{"formula": "gaseous Ta(NtBu)(NMe2)3", "xc": "PBE0-D3(BJ)", "magnitude of the dipole moment [D]": 1.49, "highest occupied molecular orbital eigenvalue, ε_HOMO [eV]": -5.67, "calculated E_LUMO − E_HOMO [eV]": 5.37, "ZPE correction to the electronic energy [kJ mol⁻¹]": 975.5, "absolute entropy at 298 K (standard state) [J/(mol K)]": 642, "harmonic IR peak position of the most intense band [cm^-1]": 2973}